formula  system  method  remark  result
amorphous InGaZnO4  Ga atom (bonded to 4 O; 3.35 Å from the defect) at an O vacancy (charge +2; the missing O was bonded to 1 Ga and 2 Zn; nearest metals Zn at 2.3 Å, Zn at 3.0 Å, Ga at 3.4 Å, Zn at 3.5 Å and Ga at 3.6 Å)  DFT-r2SCAN  such values missed their lab check; a learned potential made the glass; includes a lasting rearrangement of the glass  ⁷¹Ga quadrupole coupling constant (C_Q) 8.4 MHz; electric-field-gradient (EFG) asymmetry η 0.88
amorphous oxide with a metal composition of In:Ga:Zn = 4:1:1  Ga atom (bonded to 5 O; 3.91 Å from the defect) at an O vacancy holding two H (charge 0; as two H on metals; the missing O was bonded to 3 In and 1 Ga; nearest metals In at 2.2 Å, In at 2.2 Å, In at 2.2 Å, Ga at 2.3 Å and In at 3.1 Å)  DFT-r2SCAN  such values missed their lab check; a learned potential made the glass  ⁷¹Ga quadrupole coupling constant (C_Q) 6.7 MHz; electric-field-gradient (EFG) asymmetry η 0.39
amorphous oxide with a metal composition of In:Ga:Zn = 1:3:2  Ga atom (bonded to 4 O; 3.77 Å from the defect) at an O vacancy (charge +2; the missing O was bonded to 3 Ga; nearest metals Ga at 1.7 Å, Ga at 1.9 Å, Zn at 3.1 Å, Zn at 3.3 Å and Ga at 3.4 Å)  DFT-r2SCAN  such values missed their lab check; a learned potential made the glass; includes a lasting rearrangement of the glass  ⁷¹Ga quadrupole coupling constant (C_Q) -10.2 MHz; electric-field-gradient (EFG) asymmetry η 0.52
amorphous Ga2O3  Ga atom (bonded to 6 O; 2.88 Å from the defect) at interstitial H (charge -1; as a hydroxyl; nearest metals Ga at 2.4 Å, Ga at 2.7 Å, Ga at 2.8 Å, Ga at 2.9 Å and Ga at 3.1 Å)  LAK on r2SCAN geometries  such values missed their lab check; a learned potential made the glass; metals trap two of the electrons, and in HSE06 such forms are almost never as stable as charge +1  ⁷¹Ga quadrupole coupling constant (C_Q) 6.0 MHz
amorphous InGaO_x (In/Ga = 1/2)  Ga atom (bonded to 5 O at 1.86 to 2.08 Å), defect-free quenched configuration #2  DFT-r2SCAN  such values missed their lab check; a learned potential made the glass  ⁷¹Ga quadrupole coupling constant (C_Q) -15.5 MHz; electric-field-gradient (EFG) asymmetry η 0.84
amorphous GaZnO_x (Ga/Zn = 5/1)  Ga atom (bonded to 5 O; to 4 O without the defect; 3.53 Å from the defect) at an O vacancy holding two H (charge 0; as two H on metals; the missing O was bonded to 3 Ga; nearest metals Ga at 1.6 Å, Ga at 2.0 Å, Ga at 2.1 Å, Ga at 3.5 Å and Ga at 3.5 Å)  HSE06 on r2SCAN geometries  such values missed their lab check; a learned potential made the glass; the sign means little, as η is near 1  ⁷¹Ga quadrupole coupling constant (C_Q) 6.5 MHz
amorphous oxide with a metal composition of In:Ga:Zn = 4:2:3  Ga atom (bonded to 4 O; 3.33 Å from the defect) at interstitial H (charge +1; as a hydroxyl; nearest metals Zn at 2.5 Å, In at 2.6 Å, In at 2.9 Å, In at 3.1 Å and Ga at 3.2 Å)  HSE06 on r2SCAN geometries  such values missed their lab check; a learned potential made the glass  ⁷¹Ga quadrupole coupling constant (C_Q) 17.5 MHz
amorphous In-Ga oxide (In:Ga = 3:1)  Ga atom (bonded to 4 O at 1.83 to 1.91 Å) (the higher in coupling of 2 such), defect-free, quenched sample 3  r2SCAN with semicore states  such values missed their lab check; a learned potential made the glass; the sign means little, as η is near 1  ⁷¹Ga quadrupole coupling constant (C_Q) 11.9 MHz
amorphous InGaO_x (In/Ga = 1/1)  Ga atom (bonded to 4 O at 1.77 to 1.90 Å), defect-free quenched configuration #4  DFT-r2SCAN  such values missed their lab check; a learned potential made the glass  ⁷¹Ga quadrupole coupling constant (C_Q) -21.7 MHz; electric-field-gradient (EFG) asymmetry η 0.62
amorphous oxide with a metal composition of In:Ga:Zn = 2:2:1  Ga atom (bonded to 5 O; 3.71 Å from the defect) at interstitial H (charge +1; as a hydroxyl; nearest metals Ga at 2.3 Å, Ga at 2.5 Å, Ga at 2.6 Å, In at 2.7 Å and In at 3.5 Å)  DFT-r2SCAN  such values missed their lab check; a learned potential made the glass; includes a lasting rearrangement of the glass; the sign means little, as η is near 1  ⁷¹Ga quadrupole coupling constant (C_Q) -8.3 MHz; electric-field-gradient (EFG) asymmetry η 0.98